CaAg$_2$SnS$_4$ in No. 121, neutral native Ca interstitial, 32-atom supercell, referenced to the pure elements by r2SCAN+D3(BJ) => defect formation enthalpy ΔH$_f$ -2.39 eV
Ge$_6$S$_3$SeTe$_2$ in No. 1, neutral Se-on-Te antisite (site 1 of 2), 24-atom supercell, referenced to the pure elements by PET-OMat-S (machine-learned potential) (remark: doubtful) => defect formation enthalpy ΔH$_f$ -0.32 eV
Hf5Ge4 in P63/mcm, neutral Hf vacancy (8-fold site), 36-atom cell, Ge-rich by TPSS (remark: doubtful: it includes the strain energy of another functional's geometry) => defect formation enthalpy ΔH$_f$ 1.31 eV
YRu$_2$Ga$_2$B in No. 123, neutral Ru-on-Ga antisite, 24-atom supercell, referenced to the pure elements by SevenNet-0 (machine-learned potential) => defect formation enthalpy ΔH$_f$ 2.22 eV
K$_3$AlO$_3$ in No. 12, neutral K vacancy (site 2 of 3), 28-atom supercell, referenced to the pure elements by PBEsol+D3 (remark: doubtful: it includes the strain energy of another functional's geometry) => defect formation enthalpy ΔH$_f$ 3.70 eV
Ti$_3$Rh$_2$NiGaAl$_2$ in No. 38, neutral Ni-on-Ti antisite (site 2 of 2), 27-atom supercell, referenced to the pure elements by DFT-PBEsol => defect formation enthalpy ΔH$_f$ 1.52 eV
InAlO$_2$ in No. 166, neutral In vacancy, 28-atom supercell, referenced to the pure elements by DFT (r2SCAN) => defect formation enthalpy ΔH$_f$ 2.84 eV
AuCu$_2$GaS$_4$ in No. 121, neutral S-on-Au antisite, 32-atom supercell, referenced to the pure elements by DFT-PBEsol => defect formation enthalpy ΔH$_f$ 1.19 eV
NaTi$_2$Cl$_6$ in No. 162, neutral Na-on-Ti antisite, 27-atom supercell, referenced to the pure elements by DFT (r2SCAN) (remark: doubtful) => defect formation enthalpy ΔH$_f$ -0.06 eV
Na2CaSnBr6 in R3, neutral Na vacancy (site 1 of 2), 30-atom cell, from the pure elements by MACE-MPA-0 (machine-learned potential) => defect formation enthalpy ΔH$_f$ 2.75 eV
In8PAs3Sb4 in Pm, neutral In vacancy (site 5 of 8), 32-atom cell, from the pure elements by rMS-RPBEl (remark: doubtful: it includes the strain energy of another functional's geometry) => defect formation enthalpy ΔH$_f$ 2.32 eV
AlBN$_2$ in No. 115, neutral N vacancy (next to 4 B), 32-atom supercell, referenced to the pure elements by MACE-MPA-0 (machine-learned potential) => defect formation enthalpy ΔH$_f$ 3.66 eV